Simulation summary

Crystal, Space group, System, Functional, Remark, Defect formation energy [eV]
TaW₂MoS₈, #8, "V_{S}⁰ center (site 4 of 8), 24-atom supercell, elemental reference states", MACE-MPA-0 (machine-learned potential), doubtful: it includes the strain energy of another functional's geometry, 2.62
FrSnBr3, Pm-3m, "neutral Fr vacancy, 35-atom cell, from the pure elements", DFT (r2SCAN), -, 3.63
SrMg₂In₉, #123, "In_{Mg}⁰ center, 24-atom supercell, elemental reference states", r2SCAN+D3(BJ)-ATM+SOC, -, 0.33
SrPt₃Si₂, #194, "Si_{Pt}⁰ center (12-fold site), 36-atom supercell, elemental reference states", MS-PBEl, doubtful: it includes the strain energy of another functional's geometry, 1.37
Ag₂AuGaF₆, #12, "Cuᵢ⁰ center, 30-atom supercell, elemental reference states", SOGGA, doubtful: it includes the strain energy of another functional's geometry, 1.31
RbMnCl₂Br, #140, "V_{Mn}⁰ center, 40-atom supercell, elemental reference states", MACE-MPA-0 (machine-learned potential), -, 0.87
La₂PtPdP₂, #187, "V_{P}⁰ center (next to 3 Pt), 24-atom supercell, elemental reference states", hybrid DFT (HSE06), doubtful: it includes the strain energy of another functional's geometry, 3.47
MgHg₃Te₄, #31, "V_{Te}⁰ center (site 1 of 3), 32-atom supercell, elemental reference states", DFT (PBEsol), -, 1.58
La₂Ni₂Zn, #71, "V_{La}⁰ center, 30-atom supercell, elemental reference states", DFT (PBEsol), -, 2.14
Pt6ZnSb, Fm-3m, "neutral Pt vacancy, 32-atom cell, from the pure elements", PET-MAD-S 1.6 (machine-learned potential), -, 0.79
CsVS₂O₈, #147, "Csᵢ⁰ center, 36-atom supercell, elemental reference states", hybrid DFT (HSE06), doubtful: it includes the strain energy of another functional's geometry, 0.40
La₂Pt₃IrSn₄, #21, "V_{La}⁰ center, 30-atom supercell, elemental reference states", DFT (PBEsol), -, 4.10